| Compound | System | Functional | Remark | Result |
|---|---|---|---|---|
| a-InGaZnO₄ at a low density of 5.24 g/cm³ | O atom (bonded to 2 In and 1 Ga; 2.86 Å from the defect) at an O vacancy holding two H (charge +2; as one H on metal and a hydroxyl; the missing O was bonded to 2 Ga and 1 Zn; nearest metals Ga at 1.9 Å, Ga at 1.9 Å, Zn at 2.6 Å, In at 3.6 Å and Ga at 3.8 Å) | HSE06 on r2SCAN geometries | such values missed their lab check; a learned potential made the glass | NQCC C_Q for ¹⁷O 4.65 MHz |
| W at the Σ9 symmetric tilt grain boundary with [11̄0] tilt axis and (221) habit plane in fcc Cu | 1 solute atom per 0.77 nm² | r2SCAN | only its sign was checked against measurements | Rice-Wang strengthening energy per solute atom (positive = strengthening, negative = embrittling), solute in its most stable site on either fracture surface -0.02 eV; ΔW_sep per unit area with the solute on its preferred fracture surface, at the most stable site 0.00 J/m2 |
| decomposition of surface-bound BHCl to surface-bound BCl and hydrogen adatom on Rh(111) | - | harmonic transition-state theory on RPBE//rev-vdW-DF2 | the saddle is mainly another motion than the bond's breaking | decadic logarithm of the forward rate coefficient in s⁻¹ at 200 °C 12.7; decadic logarithm of the forward rate coefficient in s⁻¹ at 300 °C 12.7; decadic logarithm of the forward rate coefficient in s⁻¹ at 400 °C 12.7; log10 k_b (s⁻¹ per site, unit coverages) at 300 °C 3.5 |
| a-In-Zn-O (cation ratio In:Zn = 1:3) | O atom (neighbours Zn at 1.90 Å (which has 3 O), Zn at 1.96 Å (4 O), Zn at 1.97 Å (4 O), Zn at 2.19 Å (5 O); 3.84 Å from the defect) at an O vacancy holding one H (charge 0; as H on metal; the missing O was bonded to 2 In and 2 Zn; nearest metals Zn at 2.0 Å, In at 2.1 Å, In at 2.4 Å, Zn at 3.0 Å and Zn at 3.1 Å) | LAK on r2SCAN geometries | a learned potential made the glass; this form is never the stable one in HSE06 | s-projected atomic spin population (PAW sphere) 0.004 electrons; p contribution to the atom's net spin in its projector augmented-wave (PAW) sphere 0.065 electrons |
| a-Al₂O₃ with a surface OH coverage of 7.2 per nm² | reaction OH* + aniline → NHPh* + H2O, A = 1.11 nm² per cell | rev-vdW-DF2//r2SCAN+rVV10 | r2SCAN+rVV10 missed its lab check on barriers; one patch of a glass that a learned potential made; the slab has a lower form | activation energy from the adsorbed state 1.55 eV; transition-state energy relative to the separated reactants 0.23 eV |
| fluorite CaF₂ | migration of the lithium interstitial, path: the lowest for long-range travel, charge +1 | HSE06 | not checked against measurements | lowest principal value of the migration dipole tensor, P_saddle − ⟨P_ground⟩ with the ground state averaged over its orientations (positive when it dilates the lattice) 0.6 eV; intermediate principal component of the activation elastic dipole, saddle point minus orientation-averaged ground state (positive if it expands the crystal) 2.9 eV; highest principal value of the activation elastic dipole tensor (saddle point minus orientation-averaged ground state, positive for expansion) 9.2 eV |
| Cr adatom on free-standing 1H-MoS₂ monolayer with a MoS_3 vacancy cut from the upper face, one Mo removed with three of its S neighbours | - | rev-vdW-DF2 on r2SCAN+rVV10 geometries | not checked against measurements; leaving the opening costs more | energy barrier for penetration through the sheet from above, measured from the landing site 0.13 eV; out-of-plane diffusion barrier across the sheet from the bottom side, from the landing site 0.03 eV |
| NO adsorbed on O-precovered Mo(110) with 10.7 O atoms per nm² | in-plane cell area 1.12 nm² | rev-vdW-DF2 | the layer rearranges into a higher form than its reference, and a lower one may exist; the layer has a lower arrangement that the search missed | net atoms-in-molecules (AIM) charge of the adsorbate -1.35 e; Δφ on adsorption 0.33 eV; largest harmonic frequency of the adsorbed species 894 1/cm |
| dissociation of gas-phase RuOI₂⁺ into RuOI⁺ and I | - | ωB97M-V//ωB97X-D3(BJ) | not checked against measurements; a ground state's spin is unsure; spin-contaminated | dissociation energy at 0 K 2.12 eV |
| a-SiO₂ surface with OH coverage of 4.1 nm⁻² | etch step (*O)3SiF + H2(g) → (*O)2SiHF + *OH (H2 breaking the Si-O back bond), central Si with r(Si–F) = 1.58 Å and r(Si–O) = 1.60, 1.61, 1.63 Å before reaction, scissile bond 1.63 Å, A_cell = 1.45 nm² | r2SCAN+rVV10 | this method missed its lab check on barriers; one patch of a glass that a learned potential made; one site of one small amorphous model; the reference surface relaxed to a lower form; the surface is metastable, as it has a lower form | activation barrier relative to the adsorbed reactants 2.38 eV; transition-state energy relative to the separated reactants 2.31 eV; E_a (reverse) 2.15 eV |
| amorphous Ga-Zn oxide (Ga:Zn = 1:1) | O atom (of a hydroxyl; neighbours Ga at 1.87 Å (which has 4 O), Ga at 2.06 Å (5 O); H at 0.972 Å; 0.97 Å from the defect) at interstitial H (charge +1; as a hydroxyl; nearest metals Ga at 2.4 Å, Ga at 2.4 Å, Ga at 2.9 Å, Ga at 3.1 Å and Ga at 3.7 Å) | r2SCAN | not checked against measurements; a learned potential made the glass; without the cell's charged background, about 0.2 eV higher per unit of positive charge; with the core hole its sign may differ | initial-state O 1s core-level binding energy shift relative to the O average in the defect-free film 0.89 eV; initial-state O 1s core-level shift (CLS) from the same atom's binding energy in the pristine structure 1.10 eV |
| butanal adsorbed on Si(100)-(2×1), with one H on each dimer atom | associative (non-dissociative) adsorption at 0.85 nm⁻² | r2SCAN+rVV10 | at best metastable, as a reacted form is lower in r2SCAN+rVV10 | distortion energy of the surface on adsorption 0.02 eV; adsorbate contribution to the deformation energy 0.01 eV; interaction energy (E_int) of the distorted fragments, adsorbate and surface -0.38 eV; nonlocal dispersion contribution to the adsorption energy -0.27 eV |